We ran TASK on As on Al's site near the interface of Al2O3 on cation-terminated In0.5Ga0.5As(001) (2.1 Å into the amorphous Al2O3 from interface 1, the upper cation-terminated (001) face of In0.5Ga0.5As against Al2O3, at a site bonded to 6 O) (remark: one site in one model; includes a wider rearrangement of the stack; not converged with the cell's size; the same calculation in HSE06 missed its lab check) and found that its effective correlation energy U (charge +1) is -2.04 eV. When a near-interfacial V_Si center in a SiO$_{2}$-on-Si(111) stack (4.9 Å into the Si from interface 1, at a site bonded to 4 Si) is calculated with r²SCAN (remark: one site in one model; a nearby site is lower; a lower state of another sort isn't counted; the defect moves or rebonds away from this site; the same calculation in HSE06 missed its lab check), the effective correlation energy U (charge -1) is 0.33 eV. We ran HISS on interstitial hydrogen close to the interface of Al$_{2}$O$_{3}$ with the (0001) face of 4H-SiC (2.5 Å into the 4H-SiC from interface 2, the C face, (000-1), of 4H-SiC against Al2O3, bonded to 1 C + 1 Si at charge +1, bonded to 1 C at charge -1) (remark: one site in one model; the same calculation in HSE06 missed its lab check) and found that its effective correlation energy U (charge 0) is -0.18 eV. When interstitial carbon close to the interface of SiO$_{2}$ with the (11-20) face of 4H-SiC (2.5 Å into the amorphous SiO2 from interface 2, bonded to 2 O + 1 Si at charge +2, bonded to 2 O + 1 Si at charge -2) is calculated with HISS (remark: one site in one model; includes a wider rearrangement of the stack; its rebonding leaves an atom further out short of a bond; the same calculation in HSE06 missed its lab check), the effective correlation energy U (charge -1) is 0.64 eV. We ran HISS on N on Si's site near the interface of pseudomorphic Si0.75Ge0.25 on Si(001) (3.1 Å into the Si0.75Ge0.25 from interface 1, at a site bonded to 4 Si) (remark: one site in one model; the same calculation in HSE06 missed its lab check) and found that its effective correlation energy U (charge 0) is 0.77 eV. When interstitial oxygen in amorphous indium gallium zinc oxide (In:Ga:Zn = 1:3:2) (at a site where it rests at charge 0 as a peroxide ion, with O bonded to Ga at 1.92 Å, Zn at 2.12 Å, and O bonded to Ga at 1.89 Å, Zn at 2.00 Å) is calculated with r²SCAN (remark: a learned potential made the glass; not checked against measurements, and a related check on crystals missed; a single hole may be bound too weakly; one site in one model; includes a lasting rearrangement of the glass), the effective correlation energy U is -0.55 eV. When interstitial-type O defect near the boundary of non-crystalline HfO$_{2}$ on non-crystalline InGaZn$_{4}$O$_{7}$ (0.1 Å into the amorphous InGaZn4O7 from interface 2, bonded to 2 O at charge +2, bonded to 1 Ga + 1 Hf + 1 Zn at charge -2) is calculated with TASK (remark: one site in one model; the same calculation in HSE06 missed its lab check), the effective correlation energy U (charge +1) is 1.83 eV and the effective correlation energy U (charge 0) is -0.04 eV. We ran TASK on In replacing Hf near the interface of an amorphous HfO$_{2}$ layer on amorphous InGaZnO$_{4}$ (5.7 Å into the amorphous HfO2 from interface 1, at a site bonded to 7 O) (remark: one site in one model; involves a charge at which the stack's own anions bond to each other; not converged with the cell's size; the same calculation in HSE06 missed its lab check) and found that its effective correlation energy U (charge 0) is -0.85 eV. We ran HSE06 on an As vacancy near the interface of Al$_{2}$O$_{3}$ on As-terminated GaAs(001) (0.7 Å into the GaAs from interface 1, the upper As-terminated (001) face of GaAs against Al2O3, at a site bonded to 2 Al + 2 Ga) (remark: one site in one model; includes a wider rearrangement of the stack; the defect moves or rebonds away from this site; this method missed its lab check) and found that its effective correlation energy U (charge 0) is 0.39 eV. We ran TASK on the S_O defect near the amorphous HfO$_{2}$/1L MoS$_{2}$ interface (5.5 Å into the amorphous HfO2 from interface 2, at a site bonded to 3 Hf) (remark: one site in one model; not converged with the cell's size; its depth differs with its charge; the same calculation in HSE06 missed its lab check) and found that its effective correlation energy U (charge +3) is -1.13 eV, its effective correlation energy U (charge +2) is 1.85 eV and its effective correlation energy U (charge +1) is -1.53 eV. We ran HISS on O_i near the o-Hf$_{0.5}$Zr$_{0.5}$O$_{2}$(100)/a-SiO$_{2}$ interface (1.2 Å into the amorphous SiO2 from interface 1, bonded to 1 O + 1 Si at charge +2, bonded to 1 Hf + 1 Si at charge -2) (remark: one site in one model; includes a wider rearrangement of the stack; the defect moves or rebonds away from this site; its depth differs with its charge; the same calculation in HSE06 missed its lab check) and found that its effective correlation energy U (charge +1) is 1.14 eV and its effective correlation energy U (charge 0) is 0.95 eV. We ran r²SCAN on interstitial H near the interface of amorphous HfO2 on amorphous In2O3 (3.2 Å into the amorphous In2O3 from interface 1, bonded to 1 O at charge +1, bonded to 1 In at charge -1) (remark: one site in one model; includes a wider rearrangement of the stack; not converged with the cell's size; the same calculation in HSE06 missed its lab check) and found that its effective correlation energy U (charge 0) is -5.50 eV. We ran r²SCAN on F_i in the interfacial region of Si$_{4}$O$_{5}$N$_{2}$ on Si(001) (0.6 Å into the amorphous Si4O5N2 from interface 2, bonded to 1 Si at charge +1, bonded to 1 Si at charge -1) (remark: one site in one model; includes a wider rearrangement of the stack; its rebonding leaves an atom further out short of a bond; the defect moves or rebonds away from this site; the same calculation in HSE06 missed its lab check) and found that its effective correlation energy U (charge 0) is 0.52 eV. We ran HSE06 on interstitial-type C defect near the boundary of non-crystalline Al$_{2}$O$_{3}$ on non-crystalline InGaZn$_{4}$O$_{7}$ (1.3 Å into the amorphous Al2O3 from interface 2, bonded to 2 O + 1 Zn at charge +2, bonded to 1 Al + 1 In + 2 O at charge 0) (remark: one site in one model; includes a wider rearrangement of the stack; not converged with the cell's size; its depth differs with its charge; this method missed its lab check) and found that its effective correlation energy U (charge +1) is -0.66 eV. When N replacing O near the interface of an amorphous HfO$_{2}$ layer on amorphous SiO$_{2}$ (0.7 Å into the amorphous HfO2 from interface 1, at a site bonded to 1 Hf + 1 Si) is calculated with HISS (remark: one site in one model; the same calculation in HSE06 missed its lab check), the effective correlation energy U (charge 0) is 0.17 eV. We ran HSE06 on a near-interface Si vacancy in a pseudomorphic Si$_{0.5}$Ge$_{0.5}$/Si(001) heterostructure (2.0 Å into the Si from interface 1, at a site bonded to 4 Si) (remark: one site in one model; a nearby site is lower; a lower state of another sort isn't counted; this method missed its lab check) and found that its effective correlation energy U (charge +1) is -0.02 eV, its effective correlation energy U (charge 0) is 0.70 eV and its effective correlation energy U (charge -1) is 0.07 eV.